crystal & symmetry & system & method & remark & result & expt. \\
\hline
MgIr4NiGa2 & P4/mmm & neutral Ga vacancy (site 2 of 2), 32-atom cell, from the pure elements & DFT (PBEsol) & - & formation energy 3.84 eV & - \\
intermetallic Sr$_{2}$Ag$_{3}$AlSn$_{4}$ & P-4m2 & neutral Sn vacancy defect (site 3 of 3), 30-atom host supercell, chemical potentials taken from the elemental phases & r2SCAN+rVV10+SOC & doubtful: it includes the strain energy of another functional's geometry & formation energy 1.75 eV & - \\
Co2NiAg & P4mm & (110) surface, 5.5 Å film & DFT (PBEsol) & - & magnetization M 1.04 μB/atom & - \\
intermetallic MgSn$_{2}$ & R32 & neutral Sn antisite on the Mg site, 24 atoms/cell & MS-PBEl & doubtful & near-Fermi-level density of states (DOS, window half-width ≈ 0.4 eV) 0.418 states/eV per atom & - \\
Ca2Pt2Ga & P-1 & - & BEEF-vdW & - & near-Fermi-level density of states (DOS, window half-width ≈ 0.4 eV) 0.360 states/eV per atom & - \\
Ba3MoO6 & R-3 & - & DFT (r2SCAN) & - & a-axis lattice constant 10.30 Å; unit-cell parameter c 12.00 Å & - \\
barium selenide Ba$_{2}$Se$_{3}$ & I4$_{1}$md & (110)-oriented surface, d$_{slab}$ = 8.6 Å & HISS+SOC & - & electron affinity χ 2.49 eV & - \\
strontium hafnium oxide SrHfO$_{3}$ & Cmcm & - & hybrid DFT (HSE06) & - & calculated largest energy gap near the Fermi level 5.648 eV; calculated energy gap between occupied and unoccupied states 5.648 eV & SrHfO3 (cubic perovskite, Pm-3m): band gap = 6.1 eV \\
potassium lanthanum manganese oxide KLa$_{2}$MnO$_{5}$ & Immm & - & DFT (PBEsol) & - & magnetization M 0.44 μB/atom & - \\
Al$_{5}$N$_{4}$As & Cm & neutral Al vacancy defect (next to 4 N), 30-atom host supercell, chemical potentials taken from the elemental phases & r2SCAN+SOC & doubtful: it includes the strain energy of another functional's geometry & formation energy 5.87 eV & - \\
intermetallic Ta$_{6}$Nb & R-3 & (10-11)-oriented surface, d$_{slab}$ = 8.2 Å & vdW-DF & - & work function Φ 3.63 eV & - \\
indium aluminum phosphide InAl$_{3}$P$_{4}$ & Cm & (010)-oriented surface, d$_{slab}$ = 5.9 Å & HISS & - & E$_{vac}$ − E$_{VBM}$ 6.41 eV & - \\